Simulation summary

compound  space group  system  method  remark  energy of substitution [eV]
rhombohedral SnGeSTe  R3m, rhombohedral  Te-site P (P_{Te}), 1 in 7  r2SCAN meta-GGA  -  0.73
rhombohedral NiAl  R-3m, rhombohedral  Al-site Sn (Sn_{Al}), 1 in 16  GGA-PBEsol  -  1.18
TaWN2  P-6m2  P substituting for N, 1 in 18  TPSS  doubtful: it includes the strain energy of another functional's geometry  1.86
monoclinic Ga2Al3P4As  Cm, monoclinic  Al-site Pb (Pb_{Al}) (site 2 of 3), 1 in 9  GGA-PBEsol  -  2.42
α-Si3N4  -  N-site O (O_{N}) (site 4 of 4), 1 in 16  GGA-PBE  -  1.26
In2GaTe2Se  P3m1  Ge substituting for Ga, 1 in 4  optB88-vdW  doubtful: it includes the strain energy of another functional's geometry  0.42
cubic BaSnO3  Pm-3m  Rb substituting for Ba, 1 in 7  PET-OMAD-S (machine-learned potential)  -  3.75
trigonal WMoSTe3  P3m1, trigonal  S-site As (As_{S}), 1 in 4  MACE-MPA-0 (machine-learned potential)  doubtful: it includes the strain energy of another functional's geometry  1.42